Within r2SCAN shifted to the HSE06 gap, trigonal kalsilite (KAlSiO4) is found to have a long-wavelength refractive index of 1.52, an ε_∞ of 2.31, a RI at 589 nm of 1.53, a long-wavelength refractive-index anisotropy of 0.004, a birefringence at 589 nm of 0.003 and an Abbe number of 78. In the lab, KAlSiO4 (kaliophilite) shows a refractive index of 1.532 (at 589 nm). In the lab, KAlSiO4 (kalsilite, P63) shows a size of the birefringence of 0.005 (at 589 nm).
Ni2RhCu (P4/mmm) was studied in DFT-r2SCAN, where its shear elastic modulus equals 97.1 GPa, its modulus of elasticity equals 252 GPa, its Poisson ratio (ν) equals 0.30, its mass density equals 10.1 g/cm3, its bulk modulus −V(∂P/∂V) equals 209 GPa and its A^U equals 1.0.
Rb3Tb2HoTe6 (C2/m) was studied in DFT-HSE06 (remark: 4f levels left out), where its theoretical E_g (direct) equals 2.60 eV.
Within DFT-HSE06, PdPt7Bi2Sb2 (I4/mmm) is found to have a theoretical energy band gap of 0.00 eV.
LuRhO3 perovskite was studied in r2SCAN shifted to the HSE06 gap, where its long-wavelength refractive index equals 2.58, its ε_∞ equals 6.65, its RI at 589 nm equals 2.77, its long-wavelength refractive-index anisotropy equals 0.126, its birefringence at 589 nm equals 0.173 and its Abbe number equals 9.2.
Within DFT-HSE06, SrZnBr4 (I41/a) is found to have a theoretical E_g (direct) of 4.70 eV, a theoretical band gap including spin-orbit coupling of 4.57 eV and a theoretical spin-orbit-corrected direct band-gap energy of 4.57 eV.
Sc3Cu2Zn9 (Immm) was studied in DFT-r2SCAN, where its elastic stiffness C44 equals 44.1 GPa, its elastic stiffness C55 equals 39.7 GPa and its elastic stiffness C66 equals 65.7 GPa.
Within DFT-r2SCAN, FrClO4 (P42/nmc) is found to have a minimum chlorine–oxygen bond distance d_min of 1.45 Å and a minimum francium–oxygen bond distance d_min of 3.37 Å.
Within DFT-HSE06, Ta2Te (C2/m) is found to have a theoretical energy band gap of 0.00 eV.
V3Ru7 (Immm) was studied in DFT-r2SCAN, where its minimum vanadium–ruthenium bond distance d_min equals 2.41 Å and its d_NN(Ru–Ru) equals 2.65 Å.
Sc4CoGe8 (Pmm2) was studied in DFT-r2SCAN, where its CIE L* equals 77, its color coordinate a* equals 1, its CIELAB yellow-blue coordinate b* equals -1 and its CIELAB chroma equals 1.
Na3AsSO3·7H2O (P21) was studied in DFT-r2SCAN, where its m_h* along a equals 13 mₑ, its m*_h,b equals 32 mₑ and its hole mass parallel to the c-axis equals 38 mₑ.
Within r2SCAN+rVV10, C7H5FeNO5 (P21/c) is found to have an E_above_hull of 179 meV/atom, an energy of cohesion of 5.33 eV/atom and a mass density of 2.19 g/cm3.
Within DFT-HSE06, Ba3Bi2TeO9 (P-3c1) is found to have a theoretical E_g (direct) of 3.26 eV, a theoretical band gap including spin-orbit coupling of 2.22 eV and a theoretical spin-orbit-corrected direct band-gap energy of 2.38 eV.
Within r2SCAN+U, NH4VBP2O8(OH) (P21/c) is found to have an average volume per atom of 9.8 Å^3/atom.
Within DFT-r2SCAN, La4MnOSe6 (P63mc) is found to have a T_MF of 83 K, a θ_CW of -94 K, a bandwidth of the spin-wave dispersion of 8.0 meV and a maximum spin-wave velocity of 4.3 km s⁻¹.
PrMn2O5 (Pbam) was studied in r2SCAN+U, where its VB1–VB2 splitting in the spin channel of the VBM equals 0.00 eV.
Within DFT-r2SCAN, Ni5Pt (Cmmm) is found to have a magnetization of 0.72 T and a spin polarization at the Fermi level of -75 %.
Within r2SCAN shifted to the HSE06 gap, Y3Au3Sb4 (I-43d) is found to have an α_dir(589 nm) of 74 per μm and an ideal solar conversion efficiency of a 0.5 micron thick PV cell without phonon-assisted absorption of 24.2 %.
RbUOS2 (P21/m) was studied in r2SCAN+rVV10, where its average volume per atom equals 26.5 Å^3/atom.
Within DFT-r2SCAN, Ca2YGa4 (Immm) (remark: metallic, and in good metals electrons carry most of the heat) is found to have a Pugh ratio (K/G) of 1.36, a longitudinal sound velocity v_L of 4.82 km s⁻¹, a shear sound velocity of 2.94 km s⁻¹, an average acoustic velocity of 3.24 km s⁻¹, a Debye characteristic temperature of 336 K and a minimum lattice contribution to the thermal conductivity of 0.72 W/m-K.
Ti3NiSi3 (C2/m) was studied in DFT-r2SCAN, where its real dielectric function ε_1(633 nm) equals 2.3 and its imaginary permittivity ε″ at 633 nm equals 20.
NaBiCd2O4 (I-4m2) was studied in DFT-HSE06, where its theoretical E_g (direct) equals 1.45 eV, its theoretical band gap including spin-orbit coupling equals 0.70 eV and its theoretical spin-orbit-corrected direct band-gap energy equals 0.70 eV.
CuNb3Se6 (P63/mcm) was studied in DFT-r2SCAN, where its minimum copper–selenium bond distance d_min equals 2.57 Å and its minimum niobium–selenium bond distance d_min equals 2.60 Å.